Compound & Symmetry & System & Method & Remark & Result \\
\hline
rhombohedral Mg$_3$In$_2$O$_6$ & R3m & - & BEEF-vdW & doubtful & hole eff. mass (directional harmonic avg.) 2.704 m0 \\
YCo2BSi & I4mm & on the lattice of ScCo2BSi & HSE06 & - & calculated VBM–CBM gap 0.00 eV \\
trigonal Ga$_3$AlSbAs$_3$ & P3m1 & - & GFN1-xTB (tight binding) & - & bulk modulus B$_0$ 58 GPa \\
rhombohedral Pb$_4$SnSe$_2$Te$_3$ & R3m & -3% biaxial strain in the (0001) plane & GFN1-xTB (tight binding) & without LO-TO splitting & highest optical phonon frequency at Γ 209 cm-1 \\
orthorhombic Rb$_2$AuCl & Cmcm & -1.2% uniaxial strain along [010] & PET-OMAD-S (machine-learned potential) & without LO-TO splitting & highest optical phonon frequency at Γ 151 cm-1 \\
rhombohedral La$_2$InGaO$_6$ & R-3 & - & r2SCAN+D3(BJ) & - & total (electronic + ionic) dielectric constant 39.3 \\
trigonal silicon disulfide & P3$_2$21 & at 3 GPa & HSE06 & - & calculated minimum vertical band gap 3.474 eV \\
trigonal Rb$_2$SrO$_2$ & P-3m1 & - & PBEsol+D3 & doubtful: it relaxed to a cell whose proportions differ from the given one's by over 8% & C$_{33}$ 24.25 GPa; C$_{44}$ 9.71 GPa; Poisson's ratio (Hill) 0.246 \\
tetragonal Li$_2$AuCu$_3$ & P4/mmm & on the lattice of Pd2AuCu3 & PBEsol & - & lowest Γ-point phonon frequency excluding acoustic modes (imaginary reported as negative) 77.23 cm-1 \\
monoclinic SrYScTe$_4$ & P2/m & - & HSE06 & - & lowest Γ-point phonon frequency excluding acoustic modes (imaginary reported as negative) 47.97 cm-1 \\
orthorhombic CGeSi$_4$ & Imm2 & - & PET-OMAD-S (machine-learned potential) & - & bulk modulus B$_0$ 109 GPa \\
monoclinic Sc$_2$TlO$_4$F & C2/m & - & r2SCAN & - & lowest Γ-point phonon frequency excluding acoustic modes (imaginary reported as negative) -166.8 cm-1; average high-frequency dielectric constant 5.280; n$_{avg}$ (long-wavelength limit, mean over directions) 2.298 \\